Simulation summary

formula  space group  case  method  remark  result
CdZn₃Se₄  Amm2  Cd vacancy  r2SCAN+rVV10 with HSE06 band edges  -  lattice reorganization energy λ (e⁻ capture, initial q = -1) 0.28 eV; average phonon energy for electron capture in charge state -1 18 meV; lower bound to the Huang-Rhys S factor for electron capture at a centre in charge state -1 15.8; classical barrier height Eb for radiationless electron capture at defect charge -1 0.56 eV; PL peak position for radiative electron capture by the -1 charge state 0.80 eV; PL FWHM (300 K, electron capture, initial charge -1) 0.29 eV
silica (SiO₂)  I4̄2d  Al at the Si position  r2SCAN with HSE06 band edges  further charges may be stable  lattice reorganization energy λ (e⁻ capture, initial q = 0) 1.53 eV
Ca3SeS2  P-3m1  Li on Ca's site, site 2d at 1/3 2/3 0.33  r2SCAN with HSE06 band edges  further charges may be stable  lattice reorganization energy λ (e⁻ capture, initial q = 0) 0.45 eV; average phonon energy for electron capture in charge state 0 30 meV; lower bound to the Huang-Rhys S factor for electron capture at a centre in charge state 0 15.2; classical barrier height Eb for radiationless electron capture at defect charge 0 2.30 eV; PL peak position for radiative electron capture by the 0 charge state 2.03 eV; PL FWHM (300 K, electron capture, initial charge 0) 0.38 eV